Calculated properties

Task: estimate the r2SCAN meta-GGA result for a Zn atom (bonded to 4 O; 3.76 Å from the defect) at an O vacancy (charge 0; the missing O was bonded to 3 In and 1 Zn; nearest metals In at 1.7 Å, Zn at 2.0 Å, In at 2.5 Å, In at 2.9 Å and In at 2.9 Å) in amorphous InGaZnO4 of low density (5.53 g/cm³) (remark: not checked against measurements; a learned potential made the glass; with the core hole its sign may differ).
Answer: Zn 1s binding energy shift in the initial-state approximation, relative to the Zn mean in the pristine film 0.09 eV and initial-state Zn 1s core-level binding energy shift relative to the same atom in the defect-free structure -0.13 eV

Q: What does r2SCAN meta-GGA give for a Zn atom (bonded to 4 O; 3.71 Å from the defect) at an O vacancy holding two H (charge +2; as one H on metal and a hydroxyl; the missing O was bonded to 3 In and 1 Ga; nearest metals Ga at 1.8 Å, In at 2.3 Å, In at 2.5 Å, In at 2.5 Å and Ga at 3.6 Å) in amorphous indium gallium zinc oxide with an atomic ratio of In:Ga:Zn = 2:1:2 (remark: not checked against measurements; a learned potential made the glass; without the cell's charged background, about 0.2 eV higher per unit of positive charge; with the core hole its sign may differ)?
A: The Zn 1s binding energy shift in the initial-state approximation, relative to the Zn mean in the pristine film is 0.31 eV and the initial-state Zn 1s core-level binding energy shift relative to the same atom in the defect-free structure is -0.03 eV.

Q: What does r2SCAN meta-GGA give for a Zn atom (bonded to 4 O; 2.88 Å from the defect) at an O vacancy (charge 0; the missing O was bonded to 2 Ga and 2 Zn; nearest metals Ga at 1.4 Å, Ga at 1.6 Å, Zn at 2.3 Å, Zn at 2.8 Å and Zn at 2.9 Å) in amorphous Ga-Zn oxide (Ga:Zn = 1:1) (remark: not checked against measurements; a learned potential made the glass; with the core hole its sign may differ)?
A: The Zn 1s binding energy shift in the initial-state approximation, relative to the Zn mean in the pristine film is 0.23 eV and the initial-state Zn 1s core-level binding energy shift relative to the same atom in the defect-free structure is 0.00 eV.

Task: estimate the r2SCAN meta-GGA result for a Zn atom (bonded to 4 O; 3.80 Å from the defect) at an O vacancy (charge 0; the missing O was bonded to 4 Zn; nearest metals Zn at 1.7 Å, Zn at 1.9 Å, Zn at 1.9 Å, Zn at 3.0 Å and In at 3.4 Å) in amorphous indium gallium zinc oxide with an atomic ratio of In:Ga:Zn = 1:1:4 (remark: not checked against measurements; a learned potential made the glass; with the core hole its sign may differ).
Answer: Zn 1s binding energy shift in the initial-state approximation, relative to the Zn mean in the pristine film -0.33 eV and initial-state Zn 1s core-level binding energy shift relative to the same atom in the defect-free structure -0.17 eV

Task: estimate the r2SCAN meta-GGA result for a Zn atom (bonded to 4 O and 1 H; to 4 O without the defect; 2.06 Å from the defect) at interstitial H (charge -1; as H on metal; nearest metals Ga at 1.6 Å, Zn at 2.0 Å, Zn at 2.1 Å, Zn at 3.2 Å and Zn at 3.3 Å) in amorphous In-Ga-Zn oxide (In:Ga:Zn = 1:3:6) (remark: not checked against measurements; a learned potential made the glass; usually not the lowest form at this charge; without the cell's charged background, about 0.2 eV higher per unit of positive charge; with the core hole its sign may differ).
Answer: Zn 1s binding energy shift in the initial-state approximation, relative to the Zn mean in the pristine film -0.02 eV and initial-state Zn 1s core-level binding energy shift relative to the same atom in the defect-free structure 0.00 eV

Q: What does r2SCAN meta-GGA give for a Zn atom (with a share of the trapped electrons; neighbours O at 1.91, 1.91 and 2.11 Å; nearest metal In at 2.70 Å; 3.77 Å from the defect) at interstitial H (charge -1; as a hydroxyl; nearest metals In at 2.4 Å, In at 2.5 Å, Ga at 2.9 Å, Ga at 2.9 Å and In at 3.1 Å) in amorphous indium gallium zinc oxide with an atomic ratio of In:Ga:Zn = 4:2:3 (remark: not checked against measurements; a learned potential made the glass; it may ionize in a larger cell; metals trap two of the electrons, and in HSE06 such forms are almost never as stable as charge +1; includes a lasting rearrangement of the glass; without the cell's charged background, about 0.2 eV higher per unit of positive charge; with the core hole its sign may differ)?
A: The Zn 1s binding energy shift in the initial-state approximation, relative to the Zn mean in the pristine film is 0.37 eV and the initial-state Zn 1s core-level binding energy shift relative to the same atom in the defect-free structure is 0.73 eV.

Q: What does r2SCAN meta-GGA give for a Zn atom (bonded to 4 O; 3.51 Å from the defect) at an O vacancy holding one H (charge +1; as H on metal; the missing O was bonded to 3 Ga; nearest metals Ga at 1.7 Å, Ga at 2.0 Å, Ga at 2.2 Å, Ga at 3.5 Å and Ga at 3.5 Å) in amorphous indium gallium zinc oxide with an atomic ratio of In:Ga:Zn = 1:3:2 (remark: not checked against measurements; a learned potential made the glass; without the cell's charged background, about 0.2 eV higher per unit of positive charge; with the core hole its sign may differ)?
A: The Zn 1s binding energy shift in the initial-state approximation, relative to the Zn mean in the pristine film is 0.05 eV and the initial-state Zn 1s core-level binding energy shift relative to the same atom in the defect-free structure is 0.09 eV.

Q: What does r2SCAN meta-GGA give for a Zn atom (bonded to 4 O; 2.65 Å from the defect) at interstitial H (charge -1; as a hydroxyl; nearest metals Zn at 2.5 Å, Ga at 2.6 Å, Zn at 2.6 Å, Zn at 2.6 Å and In at 2.7 Å) in amorphous In-Ga-Zn oxide (In:Ga:Zn = 3:1:2) (remark: not checked against measurements; a learned potential made the glass; it may ionize in a larger cell; metals trap two of the electrons, and in HSE06 such forms are almost never as stable as charge +1; includes a lasting rearrangement of the glass; without the cell's charged background, about 0.2 eV higher per unit of positive charge; with the core hole its sign may differ)?
A: The Zn 1s binding energy shift in the initial-state approximation, relative to the Zn mean in the pristine film is -0.10 eV and the initial-state Zn 1s core-level binding energy shift relative to the same atom in the defect-free structure is -0.15 eV.

Task: estimate the r2SCAN meta-GGA result for a Zn atom (bonded to 4 O; 2.63 Å from the defect) at interstitial H (charge -1; as a hydroxyl; nearest metals Ga at 2.5 Å, Ga at 2.5 Å, Zn at 2.6 Å, Zn at 2.7 Å and Ga at 3.1 Å) in amorphous Ga-Zn oxide (Ga:Zn = 2:1) (remark: not checked against measurements; a learned potential made the glass; metals trap two of the electrons, and in HSE06 such forms are almost never as stable as charge +1; includes a lasting rearrangement of the glass; without the cell's charged background, about 0.2 eV higher per unit of positive charge; with the core hole its sign may differ).
Answer: Zn 1s binding energy shift in the initial-state approximation, relative to the Zn mean in the pristine film -0.35 eV and initial-state Zn 1s core-level binding energy shift relative to the same atom in the defect-free structure -0.12 eV

Q: What does r2SCAN meta-GGA give for a Zn atom (bonded to 4 O; 3.45 Å from the defect) at an O vacancy holding one H (charge +1; as H on metal; the missing O was bonded to 2 In, 1 Ga and 1 Zn; nearest metals In at 2.0 Å, In at 2.2 Å, Zn at 2.5 Å, Ga at 2.8 Å and Zn at 3.6 Å) in amorphous indium gallium zinc oxide with an atomic ratio of In:Ga:Zn = 5:1:3 (remark: not checked against measurements; a learned potential made the glass; the structure isn't a minimum in HSE06; without the cell's charged background, about 0.2 eV higher per unit of positive charge; with the core hole its sign may differ)?
A: The Zn 1s binding energy shift in the initial-state approximation, relative to the Zn mean in the pristine film is 0.19 eV and the initial-state Zn 1s core-level binding energy shift relative to the same atom in the defect-free structure is 0.10 eV.

Q: What does r2SCAN meta-GGA give for a Zn atom (bonded to 4 O; 2.65 Å from the defect) at interstitial H (charge -1; as a hydroxyl; nearest metals Ga at 2.3 Å, Zn at 2.3 Å, Zn at 2.4 Å, Zn at 2.6 Å and Zn at 2.7 Å) in amorphous Ga-Zn oxide (Ga:Zn = 1:2) (remark: not checked against measurements; a learned potential made the glass; metals trap two of the electrons, and in HSE06 such forms are almost never as stable as charge +1; includes a lasting rearrangement of the glass; without the cell's charged background, about 0.2 eV higher per unit of positive charge; with the core hole its sign may differ)?
A: The Zn 1s binding energy shift in the initial-state approximation, relative to the Zn mean in the pristine film is -0.01 eV and the initial-state Zn 1s core-level binding energy shift relative to the same atom in the defect-free structure is -0.34 eV.

Q: What does r2SCAN meta-GGA give for a Zn atom (bonded to 4 O; 2.92 Å from the defect) at interstitial H (charge -1; as H on metal; nearest metals In at 1.8 Å, Zn at 2.3 Å, Zn at 2.7 Å, Zn at 2.9 Å and Zn at 3.0 Å) in amorphous In-Zn oxide (In:Zn = 1:1) (remark: not checked against measurements; a learned potential made the glass; usually not the lowest form at this charge; includes a lasting rearrangement of the glass; without the cell's charged background, about 0.2 eV higher per unit of positive charge; with the core hole its sign may differ)?
A: The Zn 1s binding energy shift in the initial-state approximation, relative to the Zn mean in the pristine film is 0.15 eV and the initial-state Zn 1s core-level binding energy shift relative to the same atom in the defect-free structure is 0.03 eV.